Simulation summary

EAM (force field) predicts that Al₂Cu₂Pt₃ in #160 (remark: doubtful: it relaxed to a cell whose proportions differ from the given one's by over 8%) has a bulk modulus K of 151 GPa.
Measurements on WO3 (P21/c) find a bulk modulus of 27 GPa. r²SCAN predicts that tungsten(VI) oxide in #129 has a bulk modulus K of 176 GPa.
GGA-PBEsol predicts that Al₂SeTe₃Zn in #1 has a bulk modulus K of 35 GPa.
GGA-PBEsol gives TaNbVW9 in Imm2 a bulk modulus K of 292 GPa.
GGA-PBEsol predicts that Ta₁₁W in #65 has a bulk modulus K of 215 GPa.
r²SCAN predicts that CaMnNiP₂ in #119 (remark: doubtful: it relaxed to a cell whose proportions differ from the given one's by over 8%) has a bulk modulus K of 91 GPa.
PET-OMAD-S (machine-learned potential) gives Sn3Ge4S3Te4 in Cm a bulk modulus K of 38 GPa.
r²SCAN predicts that BaPt2Cu2Au in Cccm has a bulk modulus K of 113 GPa.
GGA-PBEsol gives Ga₃LaPt in #107 a bulk modulus K of 100 GPa.
PET-OMat-S (machine-learned potential) predicts that Au₄NiZn₃ in #123 has a bulk modulus K of 120 GPa.
MACE-MPA-0 (machine-learned potential) predicts that CdHg₃Mg₂O₆ in #1 has a bulk modulus K of 96 GPa.
PET-MAD-S 1.6 (machine-learned potential) gives ScPt3Al2 in P63/mmc a bulk modulus K of 157 GPa.